crystal  symmetry  system  method  remark  result
PdTl2F6  Fm-3m  (110) surface, 6.0 Å film  DFT (r2SCAN)  -  surface energy γ 0.14 J/m2
BaPd3Ga4  P4/mmm  neutral Ba self-interstitial (Ba(i)), 32-atom cell, from the pure elements  optB88-vdW  doubtful: it includes the strain energy of another functional's geometry  formation energy E_f 2.99 eV
Ba2SrAlO  P4/mmm  -  PBEsol+D3  -  V/N 29.5 Å³ per atom
Ru3FeGa2  P4/mmm  Ni substituting for Fe, 1 in 4  DFT (r2SCAN)  -  mean density of states in a window of roughly ±0.4 eV centred on EF 0.812 states/eV per atom; spin polarization near the Fermi level 8.27 %; total spin moment per cell 3.939 μ_B; largest local magnetic moment (spin contribution) 3.047 μ_B
Bi8Se5Cl  Cm  close pair  rVV10  -  defect–defect interaction energy (negative if attractive) -0.068 eV
Zr3TiN4  C2/m  O substituting for N (next to 2 Ti and 4 Zr), 25% O  AM05  -  mean density of states in a window of roughly ±0.4 eV centred on EF 0.388 states/eV per atom
MgTe  F-43m  Ge substituting for Te, 1 in 16  DFT (r2SCAN)  -  energy of substitution 4.35 eV
MgMnIn4Se7S  Cm  -  PET-OMat-S (machine-learned potential)  -  polycrystalline transverse sound velocity 1.847 km/s; ΘD (elastic) 208.3 K
MgIn12Sn3  P4/mmm  neutral Sn monovacancy (V(Sn)) (site 1 of 2), 32-atom cell  DFT (r2SCAN)  -  mean density of states in a window of roughly ±0.4 eV centred on EF 0.422 states/eV per atom
ZrNiGe  P4/nmm  As-on-Ge substitution (As(Ge)), 1 in 8  DFT (PBEsol)  -  mean density of states in a window of roughly ±0.4 eV centred on EF 0.547 states/eV per atom
Ge7Si3C6  Cm  -  TPSS  -  mean density of states in a window of roughly ±0.4 eV centred on EF 0.079 states/eV per atom
Mg2Hg8S2Te7Se  Pm  -  PET-MAD-S 1.6 (machine-learned potential)  -  B0 40 GPa
Ag2Zn3Ga2  C2/m  (001) surface, 6.5 Å film  AM05  -  mean density of states in a window of roughly ±0.2 eV centred on EF 0.322 states/eV per atom
RhPdIn2  P4/mmm  neutral antisite Pd on the In sublattice (Pd(In)), 32-atom cell  DFT (r2SCAN)  -  mean density of states in a window of roughly ±0.4 eV centred on EF 0.417 states/eV per atom
LaIrSn3  I4mm  (100) surface, 9.5 Å film  DFT (PBEsol)  -  surface energy γ 0.85 J/m2
WSi5C6  P2  N-on-C substitution (N(C)) (next to 3 Si and 1 W), 1 in 12  DFT (PBEsol)  -  energy of substitution -0.83 eV